DFT results

Calculations on the reaction MoO(OH)Cl2* → MoOCl2* + OH* on Mo(111) with harmonic transition-state theory on rev-vdW-DF2 (remark: this method missed its lab check on barriers) yield a log10(k$_f$/s⁻¹) at 200 °C of 8.7, a log10(k$_f$/s⁻¹) at 300 °C of 9.5, a log10(k$_f$/s⁻¹) at 400 °C of 10.1 and a log10 of the backward rate constant in site⁻¹ s⁻¹ at 300 °C and unit coverages of 8.1.

With harmonic transition-state theory on RPBE//rev-vdW-DF2, we obtain for AlH$_2$(CH$_2$CHCH$_2$)* → AlH$_2$* + CH$_2$CHCH$_2$* on Al/Rh-terminated RhAl(110) a log10(k$_f$/s⁻¹) at 200 °C of 2.7, a log10(k$_f$/s⁻¹) at 300 °C of 4.1, a log10(k$_f$/s⁻¹) at 400 °C of 5.0, a log10 of the backward rate constant in site⁻¹ s⁻¹ at 300 °C and unit coverages of 7.0 and a log10 of the reaction probability per gas-surface collision at 300 °C of 0.0.

Calculations on the reaction Zn(C2H5)* + RuOF4* → Zn(C2H5)F* + RuOF3* on Ru(0001) with harmonic transition-state theory on RPBE//rev-vdW-DF2 (remark: a lower minimum lies just before the saddle) yield a log₁₀(k$_1$/s⁻¹), forward step, per site with θ = 1 for each adsorbed reactant, T = 200 °C of 12.6, a log₁₀(k$_1$/s⁻¹), forward step, per site with θ = 1 for each adsorbed reactant, T = 300 °C of 12.7 and a log₁₀(k$_1$/s⁻¹), forward step, per site with θ = 1 for each adsorbed reactant, T = 400 °C of 12.9.

Calculations on the reaction CH$_3$NC(CH$_3$)NCH$_2$* + O* → CH$_3$NC(CH$_3$)NCH* + OH* on the Rh(111) surface with harmonic transition-state theory on optB88-vdW//rev-vdW-DF2 (remark: the same calculation in rev-vdW-DF2 missed its lab check on barriers) yield a log₁₀(k$_1$/s⁻¹), forward step, per site with θ = 1 for each adsorbed reactant, T = 200 °C of -0.8, a log₁₀(k$_1$/s⁻¹), forward step, per site with θ = 1 for each adsorbed reactant, T = 300 °C of 1.6, a log₁₀(k$_1$/s⁻¹), forward step, per site with θ = 1 for each adsorbed reactant, T = 400 °C of 3.3 and a log10 of the backward rate constant in site⁻¹ s⁻¹ at 300 °C and unit coverages of 3.8.

With harmonic transition-state theory on rev-vdW-DF2, we obtain for cleavage of fluorine from surface-bound SiCl$_2$F$_2$, with SiCl$_2$F and F both staying adsorbed, on Mo$_5$Si$_3$(110) terminated by silicon (remark: this method missed its lab check on barriers) a log10(k$_f$/s⁻¹) at 200 °C of 1.8, a log10(k$_f$/s⁻¹) at 300 °C of 3.6, a log10(k$_f$/s⁻¹) at 400 °C of 4.8, a log10 of the backward rate constant in site⁻¹ s⁻¹ at 300 °C and unit coverages of -1.2 and a log10 of the reaction probability per gas-surface collision at 300 °C of -9.9.

With harmonic transition-state theory on r2SCAN+rVV10//rev-vdW-DF2, we obtain for the reaction Ti(N(CH3)2)3* → Ti(N(CH3)2)2* + N(CH3)2* on Si-terminated C54-TiSi2(111) (remark: the same calculation in rev-vdW-DF2 missed its lab check on barriers; no saddle, as the path falls straight to the products) a log10(k$_f$/s⁻¹) at 200 °C of 8.6, a log10(k$_f$/s⁻¹) at 300 °C of 9.3, a log10(k$_f$/s⁻¹) at 400 °C of 9.8 and a log10 of the backward rate constant in site⁻¹ s⁻¹ at 300 °C and unit coverages of 6.9.

With harmonic transition-state theory on optB88-vdW//rev-vdW-DF2, we obtain for the reaction H$_2$O* + F* → HF* + OH* on the W(110) surface (remark: the same calculation in rev-vdW-DF2 missed its lab check on barriers; a lower minimum lies just before the saddle) a log₁₀(k$_1$/s⁻¹), forward step, per site with θ = 1 for each adsorbed reactant, T = 200 °C of 7.9, a log₁₀(k$_1$/s⁻¹), forward step, per site with θ = 1 for each adsorbed reactant, T = 300 °C of 8.7 and a log₁₀(k$_1$/s⁻¹), forward step, per site with θ = 1 for each adsorbed reactant, T = 400 °C of 9.3.

With harmonic transition-state theory on r2SCAN+rVV10//rev-vdW-DF2, we obtain for the elementary step CH₃N(C)CH₂CNC* + * → CH₃N(C)CH₂C* + CN* on Ni(111) (remark: the same calculation in rev-vdW-DF2 missed its lab check on barriers) a log10(k$_f$/s⁻¹) at 200 °C of 8.8, a log10(k$_f$/s⁻¹) at 300 °C of 9.6, a log10(k$_f$/s⁻¹) at 400 °C of 10.2 and a log10 of the backward rate constant in site⁻¹ s⁻¹ at 300 °C and unit coverages of 4.3.

Calculations on the reaction CH3CH(CH2)NC(CH3)NC(CH2)CH3* → CH3C(CH2)NC(CH3)N* + CH3CHCH2* on Cu(111) with harmonic transition-state theory on rev-vdW-DF2 (remark: this method missed its lab check on barriers) yield a log10(k$_f$/s⁻¹) at 200 °C of 1.3, a log10(k$_f$/s⁻¹) at 300 °C of 3.5, a log10(k$_f$/s⁻¹) at 400 °C of 5.0 and a log10 of the backward rate constant in site⁻¹ s⁻¹ at 300 °C and unit coverages of 4.6.

Calculations on SiHBr$_2$* → SiBr$_2$* + H* on Si-terminated TiSi(210) (b < c < a) with harmonic transition-state theory on RPBE//rev-vdW-DF2 yield a log10(k$_f$/s⁻¹) at 200 °C of 8.9, a log10(k$_f$/s⁻¹) at 300 °C of 9.6, a log10(k$_f$/s⁻¹) at 400 °C of 10.2 and a log10 of the backward rate constant in site⁻¹ s⁻¹ at 300 °C and unit coverages of 10.9.

Calculations on the reaction TiNI* + H* → TiN* + HI* on N/Ti-terminated TiN(100) with harmonic transition-state theory on r2SCAN+rVV10//rev-vdW-DF2 (remark: the same calculation in rev-vdW-DF2 missed its lab check on barriers; no saddle, and the path may rise further) yield a log₁₀(k$_1$/s⁻¹), forward step, per site with θ = 1 for each adsorbed reactant, T = 200 °C of -15.6, a log₁₀(k$_1$/s⁻¹), forward step, per site with θ = 1 for each adsorbed reactant, T = 300 °C of -10.4, a log₁₀(k$_1$/s⁻¹), forward step, per site with θ = 1 for each adsorbed reactant, T = 400 °C of -6.7 and a log10 of the backward rate constant in site⁻¹ s⁻¹ at 300 °C and unit coverages of 13.1.

With harmonic transition-state theory on r2SCAN+rVV10//rev-vdW-DF2, we obtain for bond scission in Zr(CH$_2$)(CH$_3$)* to give Zr(CH$_3$)* and CH$_2$* on ZrSi$_2$(021) with Si termination (axis convention c < a < b) (remark: the same calculation in rev-vdW-DF2 missed its lab check on barriers; the barrier may be too low, as DFT didn't follow the whole path) a log10(k$_f$/s⁻¹) at 200 °C of -0.9, a log10(k$_f$/s⁻¹) at 300 °C of 1.5, a log10(k$_f$/s⁻¹) at 400 °C of 3.2 and a log10 of the backward rate constant in site⁻¹ s⁻¹ at 300 °C and unit coverages of 4.3.

Calculations on F atom transfer from adsorbed CCCC(CF$_2$)O to the Al-terminated θ-CuAl$_2$(001) surface, leaving CCCC(CF)O* with harmonic transition-state theory on rev-vdW-DF2 (remark: this method missed its lab check on barriers) yield a log10(k$_f$/s⁻¹) at 200 °C of 8.8, a log10(k$_f$/s⁻¹) at 300 °C of 9.5 and a log10(k$_f$/s⁻¹) at 400 °C of 10.0.

Calculations on Nb–Cl bond scission of NbCl* to Nb* + Cl* over the Si termination of NbSi$_2$(10$\bar{1}$2) with harmonic transition-state theory on r2SCAN+rVV10//rev-vdW-DF2 (remark: the same calculation in rev-vdW-DF2 missed its lab check on barriers) yield a log10(k$_f$/s⁻¹) at 200 °C of -1.5, a log10(k$_f$/s⁻¹) at 300 °C of 0.9 and a log10(k$_f$/s⁻¹) at 400 °C of 2.6.

Calculations on the reaction SiCl3OH* → SiCl2OH* + Cl* on Si-terminated Mo3Si(110) with harmonic transition-state theory on r2SCAN+rVV10//rev-vdW-DF2 (remark: the same calculation in rev-vdW-DF2 missed its lab check on barriers; DFT didn't follow the whole path) yield a log10(k$_f$/s⁻¹) at 200 °C of 9.0, a log10(k$_f$/s⁻¹) at 300 °C of 9.5, a log10(k$_f$/s⁻¹) at 400 °C of 9.9, a log10 of the backward rate constant in site⁻¹ s⁻¹ at 300 °C and unit coverages of 3.2 and a log10 of the reaction probability per gas-surface collision at 300 °C of -2.2.

With harmonic transition-state theory on optB88-vdW//rev-vdW-DF2, we obtain for SiHI(ads) → SiH(ads) + I(ads) on Ni-terminated δ-Ni$_2$Si(100) (axes b < a < c) (remark: the same calculation in rev-vdW-DF2 missed its lab check on barriers) a log10(k$_f$/s⁻¹) at 200 °C of 8.8, a log10(k$_f$/s⁻¹) at 300 °C of 9.4, a log10(k$_f$/s⁻¹) at 400 °C of 9.9 and a log10 of the backward rate constant in site⁻¹ s⁻¹ at 300 °C and unit coverages of 6.3.

With harmonic transition-state theory on r2SCAN+rVV10//rev-vdW-DF2, we obtain for the reaction AlCl* + H* → Al* + HCl* on Al-terminated γ-TiAl(110) (remark: the same calculation in rev-vdW-DF2 missed its lab check on barriers; the slab's lower magnetic state isn't used) a log₁₀(k$_1$/s⁻¹), forward step, per site with θ = 1 for each adsorbed reactant, T = 200 °C of -16.7, a log₁₀(k$_1$/s⁻¹), forward step, per site with θ = 1 for each adsorbed reactant, T = 300 °C of -11.4, a log₁₀(k$_1$/s⁻¹), forward step, per site with θ = 1 for each adsorbed reactant, T = 400 °C of -7.7 and a log10 of the backward rate constant in site⁻¹ s⁻¹ at 300 °C and unit coverages of 11.3.

Calculations on Mo(NH$_3$)Br$_4$* → MoBr$_4$* + NH$_3$* on the Mo/N-terminated β-Mo$_2$N(001) surface with harmonic transition-state theory on optB88-vdW//rev-vdW-DF2 (remark: the same calculation in rev-vdW-DF2 missed its lab check on barriers; no saddle was found on the path) yield a log10(k$_f$/s⁻¹) at 200 °C of 4.5, a log10(k$_f$/s⁻¹) at 300 °C of 6.8 and a log10(k$_f$/s⁻¹) at 400 °C of 8.4.

Calculations on the reaction cod* + O* → cyclo[CCH2CH2CHCHCH2CH2CH]* + OH* on Ir(211) (cod: 1,5-cyclooctadiene) with harmonic transition-state theory on r2SCAN+rVV10//rev-vdW-DF2 (remark: the same calculation in rev-vdW-DF2 missed its lab check on barriers) yield a log₁₀(k$_1$/s⁻¹), forward step, per site with θ = 1 for each adsorbed reactant, T = 200 °C of -3.6, a log₁₀(k$_1$/s⁻¹), forward step, per site with θ = 1 for each adsorbed reactant, T = 300 °C of -0.7, a log₁₀(k$_1$/s⁻¹), forward step, per site with θ = 1 for each adsorbed reactant, T = 400 °C of 1.4 and a log10 of the backward rate constant in site⁻¹ s⁻¹ at 300 °C and unit coverages of -3.5.

With harmonic transition-state theory on optB88-vdW//rev-vdW-DF2, we obtain for the decomposition of surface-bound CH$_3$CCH$_2$ to surface-bound CH$_2$CCH$_2$ and hydrogen adatom on Co(0001) (remark: the same calculation in rev-vdW-DF2 missed its lab check on barriers) a log10(k$_f$/s⁻¹) at 200 °C of 7.7, a log10(k$_f$/s⁻¹) at 300 °C of 8.6 and a log10(k$_f$/s⁻¹) at 400 °C of 9.3.

Calculations on the reaction Mo(CH3C(CH2)(CH3)N)* → Mo* + CH3C(CH2)(CH3)N* on Si-terminated tetragonal MoSi2(112) with harmonic transition-state theory on r2SCAN+rVV10//rev-vdW-DF2 (remark: the same calculation in rev-vdW-DF2 missed its lab check on barriers; no saddle, and the path may rise further) yield a log10(k$_f$/s⁻¹) at 200 °C of 5.0, a log10(k$_f$/s⁻¹) at 300 °C of 6.2 and a log10(k$_f$/s⁻¹) at 400 °C of 7.1.

Calculations on the surface reaction SiH$_4$(ads) → SiH$_3$(ads) + H(ads) on ScSi(010) with mixed Sc/Si termination (c < a < b) with harmonic transition-state theory on optB88-vdW//rev-vdW-DF2 (remark: the same calculation in rev-vdW-DF2 missed its lab check on barriers) yield a log10(k$_f$/s⁻¹) at 200 °C of 10.3, a log10(k$_f$/s⁻¹) at 300 °C of 10.7, a log10(k$_f$/s⁻¹) at 400 °C of 11.1, a log10 of the backward rate constant in site⁻¹ s⁻¹ at 300 °C and unit coverages of 7.5 and a log10 of the reaction probability per gas-surface collision at 300 °C of 0.0.

With harmonic transition-state theory on rev-vdW-DF2, we obtain for the reaction AlH3(N(CH3)3)* → AlH2(N(CH3)3)* + H* on Al/Ni-terminated NiAl(110) precovered with 8.5 CO per nm² (cell cross-section 0.94 nm^2) (remark: this method missed its lab check on clean surfaces' barriers; the saddle has no imaginary mode on a rigid slab; the layer rearranges into a higher form than its reference, and a lower one may exist; may be too fast, as any rise to the separated fragments isn't counted) a log10(k$_f$/s⁻¹) at 200 °C of 10.3, a log10(k$_f$/s⁻¹) at 300 °C of 10.6, a log10(k$_f$/s⁻¹) at 400 °C of 10.8 and a log10 of the reactive sticking probability at 300 °C, assuming no blocking by the layer of -1.8.

Calculations on SiClF* dissociation to SiF* + Cl* on the CoSi(100) surface exposing both Co and Si with harmonic transition-state theory on RPBE//rev-vdW-DF2 (remark: the saddle has no imaginary mode on a rigid slab) yield a log10(k$_f$/s⁻¹) at 200 °C of 9.1, a log10(k$_f$/s⁻¹) at 300 °C of 9.7, a log10(k$_f$/s⁻¹) at 400 °C of 10.2 and a log10 of the backward rate constant in site⁻¹ s⁻¹ at 300 °C and unit coverages of 10.5.